monoclinic IGZO in P2/m, Mg–W complex (Mg(Zn)–W(In)), Ga and Zn ordered in rows, charge +2, spin 1/2, on the In site with 6 O at a mean 2.19 Å, about C1 symmetry, nucleus: Mg with 5 O at 1.95 to 2.18 Å, part of the defect, 3.6 Å from the atom with the most spin
functional: r2SCAN on HSE06 geometries
remark: sensitive to the k-mesh; the isotropic part lacks core polarization
isotropic ²⁵Mg hyperfine coupling a: -0.18 MHz
axial ²⁵Mg hyperfine coupling b (A∥ = a + 2b): -0.10 MHz

β-gallium(III) oxide in C2/m, Be–Mg complex (Be(Ga)–Mg(Ga)), charge -1, spin 1/2, on the Ga site with 4 O at a mean 1.84 Å and the Ga site with 6 O at a mean 2.00 Å, about C1 symmetry, nucleus: Mg with 6 O at 2.00 to 2.17 Å, part of the defect, 2.17 Å from the atom with the most spin
functional: HSE06 hybrid DFT
remark: the isotropic part lacks core polarization
isotropic ²⁵Mg hyperfine coupling a: 1.67 MHz
axial ²⁵Mg hyperfine coupling b (A∥ = a + 2b): -0.24 MHz

magnesia, Ti–vacancy complex (Ti(Mg)–V(Mg)), charge -1, spin 1/2, about Cs symmetry, nucleus: Mg with 6 O at 2.09 to 2.12 Å, 3.04 Å from the atom with the most spin, mean of 2 alike
functional: PBEsol on HSE06 geometries
remark: the isotropic part lacks core polarization
isotropic ²⁵Mg hyperfine coupling a: -0.71 MHz
axial ²⁵Mg hyperfine coupling b (A∥ = a + 2b): -0.17 MHz

C in Fd-3m, Mg on C's site next to interstitial H, charge +1, spin 1, about C3v symmetry, nucleus: Mg with 1 H at 1.58 Å and 10 C at 1.82 to 2.59 Å, part of the defect, 1.82 Å from the atom with the most spin
functional: HSE06 hybrid DFT
remark: the isotropic part lacks core polarization
isotropic ²⁵Mg hyperfine coupling a: 16.7 MHz
axial ²⁵Mg hyperfine coupling b (A∥ = a + 2b): 3.29 MHz

h-BN in P63/mmc, C on N's site next to Mg on B's site, at the measured lattice, charge +1, spin 1/2, about Cs symmetry, nucleus: Mg with 3 N at 2.01 to 2.10 Å and 1 C at 2.10 Å, part of the defect, 2.01 Å from the atom with the most spin
functional: r2SCAN on HSE06 geometries
remark: the isotropic part lacks core polarization
isotropic ²⁵Mg hyperfine coupling a: 3.87 MHz
axial ²⁵Mg hyperfine coupling b (A∥ = a + 2b): -0.92 MHz

wurtzite GaN in P63mc, In on Ga's site next to Mg on Ga's site, charge 0, spin 1/2, about C1 symmetry, nucleus: Mg with 4 N at 2.03 to 2.05 Å, part of the defect, 2.05 Å from the atom with the most spin
functional: HSE06 hybrid DFT
remark: may not be the lowest state of this charge; the cell is far too small for this state; sensitive to the k-mesh; the isotropic part lacks core polarization
isotropic ²⁵Mg hyperfine coupling a: 2.78 MHz
axial ²⁵Mg hyperfine coupling b (A∥ = a + 2b): -0.22 MHz

orthorhombic hafnia in Pca21, Mg–H complex (Mg(Hf)–H(i)), charge 0, spin 1/2, about C1 symmetry, nucleus: Mg with 7 O at 2.05 to 2.41 Å and 1 H at 2.16 Å, part of the defect, 2.1 Å from the atom with the most spin
functional: PBEsol on HSE06 geometries
remark: this charge is never the stable one; the electron may be partly the host's own; the isotropic part lacks core polarization
isotropic ²⁵Mg hyperfine coupling a: 2.65 MHz
axial ²⁵Mg hyperfine coupling b (A∥ = a + 2b): -0.16 MHz

3C-SiC in F-43m, Mg on Si's site, 3C polytype, charge 0, spin 1, about C3v symmetry, nucleus: Mg with 4 C at 2.04 to 2.14 Å, part of the defect, 2.13 Å from the atom with the most spin
functional: r2SCAN on HSE06 geometries
remark: the isotropic part lacks core polarization
isotropic ²⁵Mg hyperfine coupling a: 5.78 MHz
axial ²⁵Mg hyperfine coupling b (A∥ = a + 2b): 1.67 MHz

aluminum nitride, Li–Mg complex (Li(Al)–Mg(Al)), charge 0, spin 3/2, about Cs symmetry, nucleus: Mg with 4 N at 2.00 to 2.08 Å, part of the defect, 2.08 Å from the atom with the most spin
functional: HSE06 hybrid DFT
remark: the isotropic part lacks core polarization
isotropic ²⁵Mg hyperfine coupling a: 0.92 MHz
axial ²⁵Mg hyperfine coupling b (A∥ = a + 2b): -0.47 MHz

zinc(II) oxide, Ag–Mg complex (Ag(Zn)–Mg(Zn)), charge 0, spin 1/2, about C1 symmetry, nucleus: Mg with 4 O at 1.92 to 1.96 Å, part of the defect, 3.37 Å from the atom with the most spin
functional: r2SCAN on HSE06 geometries
remark: the isotropic part lacks core polarization
isotropic ²⁵Mg hyperfine coupling a: 0.60 MHz
axial ²⁵Mg hyperfine coupling b (A∥ = a + 2b): -0.11 MHz

sapphire (aluminum oxide), Mg–Mg complex (Mg(Al)–Mg(Al)), charge +1, spin 3/2, about C1 symmetry, nucleus: Mg with 6 O at 1.90 to 2.28 Å, part of the defect, 2.01 Å from the atom with the most spin
functional: DD-PBE0 on HSE06 geometries
remark: the ground state is unsure; the isotropic part lacks core polarization
isotropic ²⁵Mg hyperfine coupling a: 1.54 MHz
axial ²⁵Mg hyperfine coupling b (A∥ = a + 2b): 0.16 MHz

gallium(III) arsenide, Mg–vacancy complex (Mg(Ga)–V(As)), charge +1, spin 1/2, about C3v symmetry, nucleus: Mg with 3 As at 2.55 to 2.56 Å, part of the defect, 4.09 Å from the atom with the most spin
functional: PBEsol on HSE06 geometries
remark: this charge is never the stable one; not fully relaxed; the isotropic part lacks core polarization
isotropic ²⁵Mg hyperfine coupling a: -5.09 MHz
axial ²⁵Mg hyperfine coupling b (A∥ = a + 2b): -1.14 MHz